P4/nmm BiOCl(001) on F-43m CdSe(100) by r2SCAN+rVV10 with HSE06 band edges => valence band offset Ev(BiOCl) − Ev(CdSe) -2.68 eV, conduction band offset Ec(BiOCl) − Ec(CdSe) -0.710 eV
cubic GaP(110)/trigonal Mg3Nb6O11(11-20) by r2SCAN+rVV10 with HSE06 band edges => valence band offset Ev(GaP) − Ev(Mg3Nb6O11) -0.474 eV, conduction band offset Ec(GaP) − Ec(Mg3Nb6O11) 0.557 eV
rhombohedral RbTbSe2(10-14)/orthorhombic LaScO3(111) by r2SCAN+rVV10 with HSE06 band edges (remark: 4f levels left out) => valence band offset Ev(RbTbSe2) − Ev(LaScO3) 2.30 eV, conduction band offset Ec(RbTbSe2) − Ec(LaScO3) -1.00 eV
rhombohedral BaTiF6(11-20)/hexagonal BeO(11-20) by r2SCAN+rVV10 with HSE06 band edges => valence band offset Ev(BaTiF6) − Ev(BeO) -2.90 eV, conduction band offset Ec(BaTiF6) − Ec(BeO) -5.85 eV
F-43m ThNiSn(110) on Pnma Sb2Se3(100) by r2SCAN+rVV10 with HSE06 band edges => valence band offset Ev(ThNiSn) − Ev(Sb2Se3) 0.788 eV, conduction band offset Ec(ThNiSn) − Ec(Sb2Se3) -0.321 eV
Pnma SrCaSi(001) on R-3c Al2O3(01-12), fit 3 by r2SCAN+rVV10 with HSE06 band edges => valence band offset Ev(SrCaSi) − Ev(Al2O3) 5.06 eV, conduction band offset Ec(SrCaSi) − Ec(Al2O3) -2.30 eV
Fm-3m PbSe(111) on F-43m InP(111)A, fit 4 by r2SCAN+rVV10 with HSE06 band edges => valence band offset Ev(PbSe) − Ev(InP) 0.582 eV, conduction band offset Ec(PbSe) − Ec(InP) -0.489 eV
tetragonal BaCu2O2(100)/palmierite-type Ba3V2O8(0001) by r2SCAN+rVV10 with HSE06 band edges => valence band offset Ev(BaCu2O2) − Ev(Ba3V2O8) 2.39 eV, conduction band offset Ec(BaCu2O2) − Ec(Ba3V2O8) -0.367 eV
cubic BAs(111)B/rhombohedral RbTmO2(0001) by r2SCAN+rVV10 with HSE06 band edges (remark: 4f levels left out) => valence band offset Ev(BAs) − Ev(RbTmO2) 0.977 eV, conduction band offset Ec(BAs) − Ec(RbTmO2) -2.39 eV
P-6m2 GaSe(0001) on Pbam Ca2SnO4(010) by r2SCAN+rVV10 with HSE06 band edges => valence band offset Ev(GaSe) − Ev(Ca2SnO4) 0.879 eV, conduction band offset Ec(GaSe) − Ec(Ca2SnO4) -1.82 eV
trigonal CaMg2N2(0001)/orthorhombic BaZnOS(110) by r2SCAN+rVV10 with HSE06 band edges => valence band offset Ev(CaMg2N2) − Ev(BaZnOS) 0.765 eV, conduction band offset Ec(CaMg2N2) − Ec(BaZnOS) 0.693 eV
rhombohedral CuRhO2(10-14)/tetragonal SnO2(110) by r2SCAN+rVV10 with HSE06 band edges => valence band offset Ev(CuRhO2) − Ev(SnO2) 2.47 eV, conduction band offset Ec(CuRhO2) − Ec(SnO2) 1.91 eV
tetragonal SrTiN2(001)/cubic Si(100), lattice match 2 by r2SCAN+rVV10 with HSE06 band edges => valence band offset Ev(SrTiN2) − Ev(Si) -0.358 eV, conduction band offset Ec(SrTiN2) − Ec(Si) 0.443 eV
F-43m AlP(100) on Fm-3m BaO(100) by r2SCAN+rVV10 with HSE06 band edges => valence band offset Ev(AlP) − Ev(BaO) 1.54 eV, conduction band offset Ec(AlP) − Ec(BaO) 0.577 eV
P42/m La2Pd2O5(100) on I-42d CuInSe2(101) by r2SCAN+rVV10 with HSE06 band edges => valence band offset Ev(La2Pd2O5) − Ev(CuInSe2) -1.39 eV, conduction band offset Ec(La2Pd2O5) − Ec(CuInSe2) 0.730 eV
Fd-3m Y2Ti2O7(110) on F-43m GaAs(110) by r2SCAN+rVV10 with HSE06 band edges => valence band offset Ev(Y2Ti2O7) − Ev(GaAs) -3.41 eV, conduction band offset Ec(Y2Ti2O7) − Ec(GaAs) -0.209 eV
sillenite-type Bi12GeO20(110)/bixbyite Dy2O3(110) by r2SCAN+rVV10 with HSE06 band edges (remark: 4f levels left out) => valence band offset Ev(Bi12GeO20) − Ev(Dy2O3) 0.436 eV, conduction band offset Ec(Bi12GeO20) − Ec(Dy2O3) -1.68 eV
hexagonal ScAl3C3(0001)/rhombohedral CuAlO2(11-20) by r2SCAN+rVV10 with HSE06 band edges => valence band offset Ev(ScAl3C3) − Ev(CuAlO2) 2.94 eV, conduction band offset Ec(ScAl3C3) − Ec(CuAlO2) 0.178 eV
cubic ScNiBi(110)/cubic GeTe(100) by r2SCAN+rVV10 with HSE06 band edges => valence band offset Ev(ScNiBi) − Ev(GeTe) -0.0392 eV, conduction band offset Ec(ScNiBi) − Ec(GeTe) -0.116 eV
Pcca BiGaO3(001) on P-4m2 InGaP2(112) [zincblende (110)] by r2SCAN+rVV10 with HSE06 band edges => valence band offset Ev(BiGaO3) − Ev(InGaP2) -2.02 eV, conduction band offset Ec(BiGaO3) − Ec(InGaP2) -0.862 eV
P63/mmc InSe(0001) on Fm-3m RbI(100) by r2SCAN+rVV10 with HSE06 band edges => valence band offset Ev(InSe) − Ev(RbI) 0.418 eV, conduction band offset Ec(InSe) − Ec(RbI) -3.07 eV
Pnma Na2S5(110) on F-43m InSb(110) by r2SCAN+rVV10 with HSE06 band edges => valence band offset Ev(Na2S5) − Ev(InSb) -1.65 eV, conduction band offset Ec(Na2S5) − Ec(InSb) 1.04 eV
orthorhombic FeP2(001)/monoclinic ScAl3N4(010) [wurtzite (11-20)] by r2SCAN+rVV10 with HSE06 band edges => valence band offset Ev(FeP2) − Ev(ScAl3N4) 2.13 eV, conduction band offset Ec(FeP2) − Ec(ScAl3N4) -1.29 eV
Fm-3m BaTe(100) on P3221 SiO2(10-11), fit 2 by r2SCAN+rVV10 with HSE06 band edges => valence band offset Ev(BaTe) − Ev(SiO2) 3.85 eV, conduction band offset Ec(BaTe) − Ec(SiO2) -1.97 eV
orthorhombic CaNb2O4(011)/monoclinic BiVO4(110) by r2SCAN+rVV10 with HSE06 band edges => valence band offset Ev(CaNb2O4) − Ev(BiVO4) 2.88 eV, conduction band offset Ec(CaNb2O4) − Ec(BiVO4) 1.83 eV
Fm-3m ZrO2(110) on F-43m CuBr(110) by r2SCAN+rVV10 with HSE06 band edges => valence band offset Ev(ZrO2) − Ev(CuBr) -2.88 eV, conduction band offset Ec(ZrO2) − Ec(CuBr) -0.0738 eV
cubic Co3O4(100)/chalcopyrite CaGeN2(001) by r2SCAN+rVV10 with HSE06 band edges => valence band offset Ev(Co3O4) − Ev(CaGeN2) -0.183 eV, conduction band offset Ec(Co3O4) − Ec(CaGeN2) -0.992 eV
orthorhombic YF3(101)/rhombohedral KYS2(0001) by r2SCAN+rVV10 with HSE06 band edges => valence band offset Ev(YF3) − Ev(KYS2) -4.92 eV, conduction band offset Ec(YF3) − Ec(KYS2) 2.15 eV
rhombohedral BaGeF6(11-20)/tetragonal CsN3(110) by r2SCAN+rVV10 with HSE06 band edges => valence band offset Ev(BaGeF6) − Ev(CsN3) -6.59 eV, conduction band offset Ec(BaGeF6) − Ec(CsN3) -3.44 eV
orthorhombic PtO2(100)/rhombohedral BaTiO3(11-20) by r2SCAN+rVV10 with HSE06 band edges => valence band offset Ev(PtO2) − Ev(BaTiO3) 1.03 eV, conduction band offset Ec(PtO2) − Ec(BaTiO3) -0.526 eV
Cmce P(010) on P63/mmc InGaO3(10-12) by r2SCAN+rVV10 with HSE06 band edges => valence band offset Ev(P) − Ev(InGaO3) 3.63 eV, conduction band offset Ec(P) − Ec(InGaO3) 0.730 eV
rhombohedral KTbS2(0001)/tetragonal YPO4(100) by r2SCAN+rVV10 with HSE06 band edges (remark: 4f levels left out) => valence band offset Ev(KTbS2) − Ev(YPO4) 6.04 eV, conduction band offset Ec(KTbS2) − Ec(YPO4) 1.31 eV